First-principles data

Formula, Space group, System, Method, Remark, Result, expt.
GaSbO₄, "P3₁21, trigonal", -, SevenNet-l3i5 (machine-learned potential), -, polycrystalline shear modulus in the Voigt-Reuss-Hill approximation 12.25 GPa; Young's modulus (Voigt–Reuss–Hill average) 30.91 GPa; elastic stiffness c11 31.38 GPa; elastic stiffness c12 14.08 GPa; elastic stiffness c13 13.25 GPa; elastic stiffness c33 56.36 GPa, -
Cs2S3, Cmc21, +5.4% shear strain between [010] and [001], HSE06@PBE, -, calculated bandgap energy 2.40 eV, -
VGaO₄, "Cmmm, orthorhombic", -, vdW-DF-C09, -, hole effective mass (harmonic mean over directions) 1.767 m_0, -
Mo₃NbTa, "Cm, monoclinic", [010] axis strained uniaxially by -2%, rev-vdW-DF2, -, volume per atom 16.3 Å3/atom, -
TaTi₂CrC₄, "Cmmm, orthorhombic", "+2% [001] uniaxial strain, lateral dimensions fixed", DFT (PBE), -, "DOS within ~0.4 eV of EF 0.310 states/eV per atom; maximum local spin moment 1.600 μ_B; energy relative to the unstrained structure 5.749 meV per atom; uniaxial stress (+ tensile, − compressive) 9.920 GPa", -
TiPt3SSe7, Pm, +2.4% uniaxial strain along [010], r2SCAN+rVV10, -, DOS within ~0.4 eV of EF 0.189 states/eV per atom, -
GeW₂, "I4/mmm, tetragonal", -, DFT (PBE), -, volumetric mass density 15.59 g/cm^3; mean nearest-neighbour distance 2.734 Å; a-axis length 3.267 Å; c-axis lattice parameter 8.788 Å; avg. NN distance at the Ge site (14 neighbors) 2.916 Å, -
tetragonal BaO2, I4/mmm, +1.8% shear strain between [001] and [100], DFT (PBE), -, mean nearest-neighbour distance 1.903 Å; shortest O–neighbor distance in the first coordination shell 1.499 Å; maximum distance from O to its first-shell neighbors 1.499 Å, -
Zr3Si3N8, Pm, -, GLLB-SC, doubtful, hole effective mass (harmonic mean over directions) 1.838 m_0, -
Cd₄SeTe₃, "P3m1, trigonal", -, SCAN, -, enthalpy of formation -0.52 eV atom⁻¹, -
NaLiMn2S4, Pmm2, +0.5% biaxial strain in the (001) plane, DFT (PBE), not the ground state, maximum distance from Na to its first-shell neighbors 2.859 Å; strain component in the direction normal to (001) -0.379 %, -
B2 RhFe, "Pm-3m, cubic", -3% equibiaxial strain in (001), DFT (PBE), -, DOS within ~0.2 eV of EF 0.993 states/eV per atom; mean Fermi velocity ⟨vF⟩ 3.081 10⁵ m/s; spin polarization around the Fermi energy -73.26 %; maximum local spin moment 3.094 μ_B, "unstrained RhFe (CsCl type, Pm-3m): ordered moment 3.2 μB (for Fe, antiferromagnetic phase, neutron diffraction)"
PbGeF₈, "C2/m, monoclinic", constrained to the SnGeF₈ lattice, PBE+D3(BJ), -, calculated minimum direct energy gap 2.346 eV, -
Sn₂Fe₃Ni₃, "P-6m2, hexagonal", -, DFT (PBEsol), -, DOS within ~0.2 eV of EF 0.841 states/eV per atom; spin polarization around the Fermi energy -43.44 %; maximum local spin moment 2.197 μ_B, -
ReWSe₂Te₂, "P3m1, trigonal", -, MS2, -, DOS within ~0.2 eV of EF 0.616 states/eV per atom, -
rhombohedral perovskite AlBiO₃, -, -2.25% equibiaxial strain in (0001), HSE06@PBE, -, calculated minimum direct energy gap 4.004 eV, -